{"compound": "wurtzite InAs", "system": "using the InP cell parameters", "method": "GGA-PBE", "stiffness matrix element C44 [GPa]": 18.64, "ν (Hill average)": 0.369, "aggregate compressional wave velocity VP [km/s]": 4.302, "transverse sound velocity vt of the polycrystalline aggregate [km/s]": 1.959, "Debye temperature derived from elastic moduli [K]": 220.7, "expt.": "unstrained InAs (F-43m): Poisson's ratio 0.3, longitudinal speed of sound 4.2 km/s, transverse speed of sound 2.35 km/s; unstrained InAs (sphalerite, F-43m): Debye temperature 249 K"}
{"compound": "Ti3CrW2N6", "space_group": "P-6", "method": "MACE-MPA-0 (machine-learned potential)", "stiffness matrix element C44 [GPa]": 88.66, "ν (Hill average)": 0.389, "aggregate compressional wave velocity VP [km/s]": 6.243, "transverse sound velocity vt of the polycrystalline aggregate [km/s]": 2.657, "Debye temperature derived from elastic moduli [K]": 412.5}
{"compound": "K2AuFeH6", "space_group": "P4/mmm, tetragonal", "method": "PET-OMat-S (machine-learned potential)", "stiffness matrix element C44 [GPa]": 19.78, "ν (Hill average)": 0.213, "aggregate compressional wave velocity VP [km/s]": 3.933, "transverse sound velocity vt of the polycrystalline aggregate [km/s]": 2.374, "Debye temperature derived from elastic moduli [K]": 337.3}
{"compound": "SbScSe2Te", "space_group": "R3m, rhombohedral", "method": "SevenNet-0+D3(BJ) (machine-learned potential)", "remark": "doubtful: it relaxed to a cell whose proportions differ from the given one's by over 8%", "stiffness matrix element C44 [GPa]": 9.72, "ν (Hill average)": 0.380}
{"compound": "PbGe3", "space_group": "P-4m2, tetragonal", "system": "using the SnGe3 cell parameters", "method": "SevenNet-l3i5 (machine-learned potential)", "stiffness matrix element C44 [GPa]": 14.73, "ν (Hill average)": 0.412, "aggregate compressional wave velocity VP [km/s]": 3.645, "transverse sound velocity vt of the polycrystalline aggregate [km/s]": 1.413, "Debye temperature derived from elastic moduli [K]": 160.3}
{"compound": "Ga2AlAs3", "space_group": "P3m1, trigonal", "method": "GFN1-xTB (tight binding)", "stiffness matrix element C44 [GPa]": 25.21, "ν (Hill average)": 0.289, "empirically predicted hardness HV [GPa]": 4.262, "aggregate compressional wave velocity VP [km/s]": 4.514, "transverse sound velocity vt of the polycrystalline aggregate [km/s]": 2.460, "Debye temperature derived from elastic moduli [K]": 286.4}
{"compound": "Ta2W3CN4", "space_group": "P-6m2, hexagonal", "method": "PET-OMat-S (machine-learned potential)", "stiffness matrix element C44 [GPa]": 99.87, "ν (Hill average)": 0.309, "aggregate compressional wave velocity VP [km/s]": 5.908, "transverse sound velocity vt of the polycrystalline aggregate [km/s]": 3.106, "Debye temperature derived from elastic moduli [K]": 469.0}
{"compound": "HfZrGeTiO8", "space_group": "I-4, tetragonal", "method": "SevenNet-0 (machine-learned potential)", "stiffness matrix element C44 [GPa]": 49.71}
{"compound": "LaYPt4Ge4", "space_group": "P4mm, tetragonal", "method": "PET-MAD-S 1.6 (machine-learned potential)", "stiffness matrix element C44 [GPa]": 35.76}
{"compound": "InBSb2", "space_group": "R3m", "method": "PET-MAD-S 1.6 (machine-learned potential)", "stiffness matrix element C44 [GPa]": 29.61, "ν (Hill average)": 0.271, "empirically predicted hardness HV [GPa]": 4.311, "aggregate compressional wave velocity VP [km/s]": 3.898, "transverse sound velocity vt of the polycrystalline aggregate [km/s]": 2.183, "Debye temperature derived from elastic moduli [K]": 245.5}
{"compound": "Sc3Si2Cl", "space_group": "P-3m1, trigonal", "method": "PET-OMAD-S (machine-learned potential)", "stiffness matrix element C44 [GPa]": 44.89}
{"compound": "Ru2IrNiAl4", "space_group": "R-3m, rhombohedral", "method": "PET-OMat-S (machine-learned potential)", "stiffness matrix element C44 [GPa]": 110.2, "ν (Hill average)": 0.253, "aggregate compressional wave velocity VP [km/s]": 6.289, "transverse sound velocity vt of the polycrystalline aggregate [km/s]": 3.619, "Debye temperature derived from elastic moduli [K]": 506.5}